Computed values

Q: What does GGA-PBEsol give for neutral Al_In in ordered In0.5Al0.5P0.5Sb0.5 in P3m1 (36-atom cell)?
A: The mean outward shift of the defect site's first shell of neighbours is -0.134 Å and the largest shift of a host atom is 0.142 Å.